1. single-layer α-In₂Se₃-structured AlGaTe₃ with atomic planes Te/Al/Te/Ga/Te from the bottom up, polarization-flipped form with the fourfold metal on top, at the lattice of the polar form with the fourfold metal at the bottom: PBEsol (remark: not checked against measurements; the polar form is unstable) VB edge position relative to E_vac on the upper side -4.371 eV, conduction band edge with respect to the vacuum level above the slab -3.720 eV
2. a bilayer of GaSe-type GaInTe2 (Te-In-Ga-Te from the bottom) on GaSe-type GaInTe2 (Te-Ga-In-Te from the bottom) in AbbA CbbC stacking, sites lettered from the bottom, anions in capitals: HSE06 on r²SCAN+rVV10 geometries (remark: not checked against measurements) valence band maximum with respect to the top-side vacuum level, at 0.15 of the Γ→K distance -5.367 eV, fraction of the VBM state localized on layer 1 from the bottom 50 %, fraction of the VBM state localized on layer 2 from the bottom 50 %, energy of the conduction band bottom at the zone centre with the top-side vacuum level set to zero -3.749 eV, layer-projected weight of the conduction band minimum (CBM) on layer 1 from the bottom 50 %, layer-projected weight of the conduction band minimum (CBM) on layer 2 from the bottom 50 %
3. a bilayer of MoSiGeN4 (N-Si-N-Mo-N-Ge-N from the bottom) on MoSi2N4 in AbBcBbA BaAcAaB stacking, sites lettered from the bottom, anions in capitals, strained to a common lattice: rev-vdW-DF2 (remark: not checked against measurements) VB edge position relative to E_vac on the upper side -6.017 eV, conduction band edge with respect to the vacuum level above the slab -4.514 eV
4. bilayer of GaSe-type GaInS2 (S-Ga-In-S from the bottom) on SnSe2 in AbC AccA stacking, stacking order: bottom → top, anions: uppercase, in-plane lattices: strained to match: r²SCAN+rVV10 (remark: not checked against measurements) E_v relative to the top-surface vacuum level (maximum at k = 0.24 × ΓM from Γ) -6.518 eV, fraction of the VBM state localized on layer 1 from the bottom 100 %, fraction of the VBM state localized on layer 2 from the bottom 0.00 %, conduction band minimum at M relative to the top vacuum level -5.476 eV, layer-projected weight of the conduction band minimum (CBM) on layer 1 from the bottom 97 %, layer-projected weight of the conduction band minimum (CBM) on layer 2 from the bottom 3 %
5. a CuInP2S6-type monolayer of CuYP2Se6, relaxed from a polar start, dipole pointing up: HSE06 on r²SCAN+rVV10 geometries (remark: not checked against measurements; another form is lower than the polar one) valence-band maximum (VBM) at Γ vs. vacuum above the slab -6.301 eV, K-point conduction-band minimum (CBM) measured from the upper-surface vacuum level -3.861 eV
6. CuInP₂S₆-type monolayer of CuInP₂Se₆, biaxial strain ε = +2%, optimized from a polar starting geometry, P↑: PBEsol with spin-orbit coupling (remark: not checked against measurements) valence-band maximum (VBM) at Γ vs. vacuum above the slab -5.470 eV, energy of the conduction band bottom at the zone centre with the top-side vacuum level set to zero -4.608 eV
7. antiparallel bilayer of boron phosphide in Ab Cb stacking, stacking written from the bottom layer up, anion sites capitalized: rev-vdW-DF2 with spin-orbit coupling (remark: not checked against measurements) valence band maximum with respect to the top-side vacuum level, at 0.97 of the Γ→K distance -5.338 eV, fraction of the VBM state localized on layer 1 from the bottom 50 %, fraction of the VBM state localized on layer 2 from the bottom 50 %, K-point conduction-band minimum (CBM) measured from the upper-surface vacuum level -4.911 eV, layer-projected weight of the conduction band minimum (CBM) on layer 1 from the bottom 50 %, layer-projected weight of the conduction band minimum (CBM) on layer 2 from the bottom 50 %
8. SnSSe (Se-Sn-S from the bottom) on HfSe₂ bilayer with both layers on AbC sites, stacking order: bottom → top, anions: uppercase, in-plane lattices: strained to match: optB86b-vdW (remark: not checked against measurements) VB edge position relative to E_vac on the upper side -6.021 eV, conduction band edge with respect to the vacuum level above the slab -5.650 eV
9. AbC BcA-stacked ZrSSe/ZrSe₂ heterobilayer with ZrSSe on top, ordered S-Zr-Se from the bottom, stacking order: bottom → top, anions: uppercase, in-plane lattices: strained to match: r²SCAN+rVV10 (remark: not checked against measurements) valence-band maximum (VBM) at Γ vs. vacuum above the slab -6.035 eV, fraction of the VBM state localized on layer 1 from the bottom 99 %, fraction of the VBM state localized on layer 2 from the bottom 1 %, conduction band minimum at M relative to the top vacuum level -5.382 eV, layer-projected weight of the conduction band minimum (CBM) on layer 1 from the bottom 72 %, layer-projected weight of the conduction band minimum (CBM) on layer 2 from the bottom 28 %
10. bilayer of GaSe-type Ga2SSe (Se-Ga-Ga-S from the bottom) on HfS2 in AbC BaaB stacking, stacking order: bottom → top, anions: uppercase, in-plane lattices: strained to match: r²SCAN+rVV10 (remark: not checked against measurements) valence band maximum with respect to the top-side vacuum level, at 0.21 of the Γ→K distance -6.323 eV, fraction of the VBM state localized on layer 1 from the bottom 9 %, fraction of the VBM state localized on layer 2 from the bottom 91 %, conduction band minimum at M relative to the top vacuum level -5.325 eV, layer-projected weight of the conduction band minimum (CBM) on layer 1 from the bottom 99 %, layer-projected weight of the conduction band minimum (CBM) on layer 2 from the bottom 1 %
11. antiparallel bilayer of GaSe-type AlTe in AbbA CbbC stacking, stacking written from the bottom layer up, anion sites capitalized: LDA (remark: not checked against measurements) VB edge position relative to E_vac on the upper side -5.146 eV, conduction band edge with respect to the vacuum level above the slab -3.871 eV
12. anti-aligned CdCl₂ bilayer in the AbC AcB registry, stacking written from the bottom layer up, anion sites capitalized: HSE06 on r²SCAN+rVV10 geometries (remark: not checked against measurements) valence-band maximum (VBM) at Γ vs. vacuum above the slab -8.895 eV, fraction of the VBM state localized on layer 1 from the bottom 40 %, fraction of the VBM state localized on layer 2 from the bottom 60 %, energy of the conduction band bottom at the zone centre with the top-side vacuum level set to zero -3.676 eV, layer-projected weight of the conduction band minimum (CBM) on layer 1 from the bottom 52 %, layer-projected weight of the conduction band minimum (CBM) on layer 2 from the bottom 48 %
13. stack of two identically oriented CaI₂ monolayers in the AbC BcA arrangement, stacking written from the bottom layer up, anion sites capitalized: r²SCAN+rVV10 (remark: not checked against measurements) valence-band maximum (VBM) at Γ vs. vacuum above the slab -7.001 eV, fraction of the VBM state localized on layer 1 from the bottom 50 %, fraction of the VBM state localized on layer 2 from the bottom 50 %, conduction band minimum at M relative to the top vacuum level -2.803 eV, layer-projected weight of the conduction band minimum (CBM) on layer 1 from the bottom 50 %, layer-projected weight of the conduction band minimum (CBM) on layer 2 from the bottom 50 %
14. a bilayer of ZrSSe (Se-Zr-S from the bottom) on HfSe2 in AbC BcA stacking, sites lettered from the bottom, anions in capitals, strained to a common lattice: r²SCAN+rVV10 (remark: not checked against measurements) valence-band maximum (VBM) at Γ vs. vacuum above the slab -5.825 eV, fraction of the VBM state localized on layer 1 from the bottom 99 %, fraction of the VBM state localized on layer 2 from the bottom 1 %, conduction band minimum at M relative to the top vacuum level -5.151 eV, layer-projected weight of the conduction band minimum (CBM) on layer 1 from the bottom 10 %, layer-projected weight of the conduction band minimum (CBM) on layer 2 from the bottom 90 %
15. parallel bilayer of H-WTe2 on PtS2 in AbC BcB stacking, stacking order: bottom → top, anions: uppercase, in-plane lattices: strained to match: optB86b-vdW (remark: not checked against measurements) VB edge position relative to E_vac on the upper side -4.898 eV, conduction band edge with respect to the vacuum level above the slab -4.386 eV
16. ZrSSe (Se-Zr-S from the bottom) on SnSe₂ bilayer with both layers on AbC sites, stacking order: bottom → top, anions: uppercase, in-plane lattices: strained to match: rev-vdW-DF2 (remark: not checked against measurements) VB edge position relative to E_vac on the upper side -5.922 eV, conduction band edge with respect to the vacuum level above the slab -5.378 eV